InAgAuPd in P4₂/mmc, neutral V_In center, calculated in a cell of 32 atoms by DFT-r2SCAN => mean outward displacement of first-shell atoms from the defect site -0.048 angstrom, maximum host-atom displacement Δr_max 0.199 angstrom
NiMgSi in I4/mmm, neutral V_Ni center, calculated in a cell of 30 atoms by DFT-r2SCAN => mean outward displacement of first-shell atoms from the defect site -0.032 angstrom, maximum host-atom displacement Δr_max 0.136 angstrom
Ca3SbBr3 in Pm-3m, neutral Ca vacancy, 28-atom cell by DFT-r2SCAN => mean outward displacement of first-shell atoms from the defect site 0.037 angstrom, maximum host-atom displacement Δr_max 0.130 angstrom
Al2B4PAs5 in Cm, neutral As vacancy (site 4 of 5), 36-atom cell by DFT-r2SCAN (remark: doubtful: the result may have an error that comes from the set-up or the analysis) => mean outward displacement of first-shell atoms from the defect site 0.259 angstrom
Sn₂BaF₅I in Pmma, neutral V_Ba center, calculated in a cell of 36 atoms by DFT-r2SCAN => mean outward displacement of first-shell atoms from the defect site 0.172 angstrom, maximum host-atom displacement Δr_max 0.393 angstrom
SnZn₈Cu₄ in C2/m, neutral Sn_Cu center, calculated in a cell of 26 atoms by DFT-r2SCAN => mean outward displacement of first-shell atoms from the defect site 0.140 angstrom, maximum host-atom displacement Δr_max 0.231 angstrom
HgCuF₅ in P-1, neutral V_Hg center, calculated in a cell of 28 atoms by DFT-PBEsol => mean outward displacement of first-shell atoms from the defect site 0.157 angstrom, maximum host-atom displacement Δr_max 0.421 angstrom
TaHfB₄ in P6/mmm, neutral Hf_Ta center, calculated in a cell of 54 atoms by DFT-r2SCAN => mean outward displacement of first-shell atoms from the defect site 0.010 angstrom, maximum host-atom displacement Δr_max 0.011 angstrom
HfZr2Zn3 in P4/mmm, neutral Zr-on-Hf antisite, 24-atom cell by DFT-r2SCAN => mean outward displacement of first-shell atoms from the defect site 0.026 angstrom, maximum host-atom displacement Δr_max 0.026 angstrom
Cd₅Se₄Te in I-4, neutral V_Se center, calculated in a cell of 30 atoms by DFT-r2SCAN => mean outward displacement of first-shell atoms from the defect site -0.314 angstrom, maximum host-atom displacement Δr_max 0.704 angstrom
Bi₂In₂Se₅ in P-3m1, neutral V_Se center (next to 6 In), calculated in a cell of 36 atoms by r2SCAN+D3(BJ) => mean outward displacement of first-shell atoms from the defect site -0.228 angstrom, maximum host-atom displacement Δr_max 0.953 angstrom
Al₃Cu₂Pt₃ in P4mm, neutral V_Al center (next to 4 Al, 4 Cu and 4 Pt), calculated in a cell of 32 atoms by DFT-r2SCAN => mean outward displacement of first-shell atoms from the defect site -0.042 angstrom, maximum host-atom displacement Δr_max 0.170 angstrom
MnRuNiAl in F-43m, neutral Al-on-Ru antisite, 32-atom cell by DFT-r2SCAN => mean outward displacement of first-shell atoms from the defect site 0.036 angstrom, maximum host-atom displacement Δr_max 0.083 angstrom
NbMo7 in R-3m, neutral Mo vacancy (site 3 of 3), 32-atom cell by DFT-r2SCAN => mean outward displacement of first-shell atoms from the defect site -0.016 angstrom, maximum host-atom displacement Δr_max 0.070 angstrom
Au₂K₃RbP₂ in Pm, neutral Au_K center (site 3 of 3), calculated in a cell of 32 atoms by DFT-r2SCAN => mean outward displacement of first-shell atoms from the defect site -0.116 angstrom, maximum host-atom displacement Δr_max 0.663 angstrom
SnPb₃Se₂Te₂ in R3m, neutral V_Te center (next to 6 Pb), calculated in a cell of 32 atoms by DFT-r2SCAN => mean outward displacement of first-shell atoms from the defect site -0.158 angstrom, maximum host-atom displacement Δr_max 0.421 angstrom